Formula & Symmetry & System & Method & Remark & Result \\
\hline
Rb2Li4SbBi & Pmm2 & neutral Li-on-Sb antisite, 32-atom cell & WC & doubtful: the moment doesn't fit the electron count, so bands are partly filled on this k-mesh & total spin moment per cell 1.752 Bohr magnetons; maximum spin magnetic moment on a single atom 0.326 Bohr magnetons \\
trigonal Ge2As2Te5 & #164 & Ge-site Re, 25% Re doping & TASK & doubtful: the moment doesn't fit the electron count, so bands are partly filled on this k-mesh & total spin moment per cell 1.214 Bohr magnetons; maximum spin magnetic moment on a single atom 1.813 Bohr magnetons \\
tetragonal SnHgCuAgTe4 & #82 & neutral missing Sn atom, 32 atoms/cell & LDA & doubtful: the moment doesn't fit the electron count, so bands are partly filled on this k-mesh & total spin moment per cell 0.716 Bohr magnetons; maximum spin magnetic moment on a single atom 0.107 Bohr magnetons \\
BeCu2SiS4 & I-42m & Co substituting for Cu, 1 in 10 & r2SCAN & - & total spin moment per cell 2 Bohr magnetons; maximum spin magnetic moment on a single atom 1.741 Bohr magnetons \\
rhombohedral SnMn2CaO6 & #146 & Sn-site Ga, 1 out of 4 & r2SCAN & - & total spin moment per cell 31 Bohr magnetons; maximum spin magnetic moment on a single atom 3.906 Bohr magnetons \\
chalcopyrite AlAgS2 & - & Ag-site Ti, 1 out of 10 & r2SCAN+D3(BJ)-ATM & - & total spin moment per cell 2.926 Bohr magnetons; maximum spin magnetic moment on a single atom 1.783 Bohr magnetons \\
ZnWO4 & P2/c & P substituting for Zn, 1 in 8 & r2SCAN & - & total spin moment per cell 1 Bohr magnetons \\
TiMoSTe3 & P3m1 & Ta substituting for Ti, 1 in 4 & LDA & doubtful: the moment doesn't fit the electron count, so bands are partly filled on this k-mesh & total spin moment per cell 0.891 Bohr magnetons; maximum spin magnetic moment on a single atom 0.138 Bohr magnetons \\